Computed values

According to PBE0-D3(BJ)//ωB97X-D3(BJ), the gas-phase reaction HfCp2Cl2 + HOSiH2OSiH2OH → Hf(OSiH2OSiH2OH)CpCl2 + CpH (second reactant: a molecular model of a pair of neighbouring silanols; surface modeled: silica) (remark: not checked against measurements) has a heat of reaction ΔH at 298 K of -30.0 kJ mol⁻¹. At the r2SCAN+rVV10//PBE0-D3(BJ) level, the gas-phase reaction SiCl3OC(CH3)(CHC(CH3)(O)) → CH3C(O)CHCCH2 + SiCl3OH (remark: not checked against measurements) shows a ΔH_rxn at 298 K of 140.3 kJ mol⁻¹. According to CCSD(T)//ωB97X-D3(BJ), the gas-phase insertion SiH2Cl2 + SiH2 → SiH3SiHCl2 has a heat of reaction ΔH at 298 K of -221.8 kJ mol⁻¹. According to ωB97M-V//ωB97X-D3(BJ), the gas-phase protolysis Ru(C2H5)Cp(CO)2 + HCOOH → Ru(HCOO)Cp(CO)2 + C2H6 (remark: this method missed its lab check on transition metals' reaction enthalpies) has a heat of reaction ΔH at 298 K of -56.5 kJ mol⁻¹, a ΔrG(100 °C, 1 bar) of -48.8 kJ mol⁻¹, a ΔrG(200 °C, 1 bar) of -46.6 kJ mol⁻¹, a ΔrG(300 °C, 1 bar) of -44.4 kJ mol⁻¹ and a ΔrG(400 °C, 1 bar) of -42.2 kJ mol⁻¹. At the optB88-vdW//PBE0-D3(BJ) level, the gas-phase reaction Al(Me-amd)Cl2 → Al(CH3NC(CH3)NCH2)Cl2 + H (Me-amd: N,N'-dimethylacetamidinate) (remark: not checked against measurements) shows a ΔH_rxn at 298 K of 353.0 kJ mol⁻¹. According to PBE0-D3(BJ), the gas-phase reaction Rh(Me-amd)(CO)2 + NH3 → Rh(NH2)(CO)2 + HMe-amd (Me-amd: N,N'-dimethylacetamidinato) (remark: not checked against measurements) has a heat of reaction at 298 K (ΔH, negative if exothermic) of 127.1 kJ mol⁻¹ and an entropy of reaction at 298 K and 1 bar of 33 J/(mol K). According to PBE0-D3(BJ), the gas-phase reaction Ni(iPr-dad)2 → Ni(iPr-dad) + iPr-dad (iPr-dad: 1,4-diisopropyl-1,4-diazabutadiene) (remark: not checked against measurements; a ground state's spin is unsure) has a ΔH_rxn at 298 K of 254.1 kJ mol⁻¹ and an entropy of reaction at 298 K and 1 bar of 229 J/(mol K). At the optB88-vdW//PBE0-D3(BJ) level, the gas-phase reaction SiCl3OCH(CH2N(CH3)2)(CH3) → SiCl3OC(CH2)(CH3) + HN(CH3)2 (remark: not checked against measurements) shows a ΔH_rxn at 298 K of 75.8 kJ mol⁻¹. According to PBE0-D3(BJ), the gas-phase reaction SiF4 + NH3 → SiF3(NH2) + HF has a heat of reaction at 298 K (ΔH, negative if exothermic) of 59.8 kJ mol⁻¹ and an entropy of reaction at 298 K and 1 bar of 23 J/(mol K). According to CCSD(T)//ωB97X-D3(BJ), the insertion Ta(CH₃)₃Cl₂(g) + SiH₂(g) → Ta(SiH₂Cl)(CH₃)₃Cl(g) (remark: the same calculation in ωB97M-V missed its lab check on transition metals' reaction enthalpies; the bond is only partly broken in the product) has a heat of reaction ΔH at 298 K of -147.2 kJ mol⁻¹. At the ωB97M-V//PBE0-D3(BJ) level, the gas-phase reaction ZnMe(NHMe) → ZnHMe + HN=CH2 (remark: not checked against measurements) shows a heat of reaction at 298 K (ΔH, negative if exothermic) of 114.4 kJ mol⁻¹, a ΔG (298 K, 1 bar) of 78 kJ mol⁻¹, a ΔG (500 K, 1 bar) of 51 kJ mol⁻¹ and a ΔG (700 K, 1 bar) of 24 kJ mol⁻¹. At the r2SCAN-D4//PBE0-D3(BJ) level, the gas-phase reaction NbOCl3 → NbCl3 + O (remark: not checked against measurements) shows a ΔH_rxn at 298 K of 747.9 kJ mol⁻¹.